Simulation summary

At the DFT (PBEsol) level, the (11-20) facet of ZrBeSi (P6₃/mmc, no. 194) (5.6-Å-thick slab) shows an average nearest-neighbor distance of 2.354 angstrom, a geometric slab thickness excluding atomic radii of 3.902 angstrom and a shortest interatomic contact of 2.158 angstrom.
At the PBE+D3(BJ) level, a nanosheet of CaCdI₄ (P2/m, no. 10) (3-layer slab) shows an average nearest-neighbor distance of 3.038 angstrom, a vertical distance between the top and bottom atoms of 17.42 angstrom and an average spacing between adjacent layers of 6.909 angstrom.
According to DFT (PBE), the (11-20) surface of CoAg (R-3m) (8.1 Å film) has an average nearest-neighbor distance of 2.507 angstrom, a geometric slab thickness excluding atomic radii of 7.124 angstrom and a shortest interatomic contact of 2.292 angstrom.
At the DFT (PBEsol) level, the (10-10) facet of ordered Mg₀.₅Zn₀.₅O (R-3m, no. 166) (3.5-Å-thick slab) shows an average nearest-neighbor distance of 1.979 angstrom, a geometric slab thickness excluding atomic radii of 2.311 angstrom and a shortest interatomic contact of 1.962 angstrom.
According to DFT (PBE), the (11-20) surface of HfMoCN (P3m1) (6.0 Å film) has an average nearest-neighbor distance of 2.080 angstrom, a geometric slab thickness excluding atomic radii of 4.628 angstrom and a shortest interatomic contact of 1.986 angstrom.
At the PBE+D3(BJ) level, a sheet of TiBr3 (R-3) (2 layers) shows an average nearest-neighbor distance of 2.571 angstrom, a vertical distance between the top and bottom atoms of 9.235 angstrom and an average spacing between adjacent layers of 6.214 angstrom.
At the DFT (PBE) level, the (10-10) facet of Zr₃Te₂S (R32, no. 155) (7.4-Å-thick slab) shows an average nearest-neighbor distance of 2.694 angstrom, a geometric slab thickness excluding atomic radii of 6.508 angstrom and a shortest interatomic contact of 2.519 angstrom.
According to DFT (PBEsol), the (110) facet of α-GdC₂ (10.4-Å-thick slab) (remark: not the ground state) has an average nearest-neighbor distance of 1.688 angstrom, a geometric slab thickness excluding atomic radii of 7.902 angstrom and a shortest interatomic contact of 1.291 angstrom.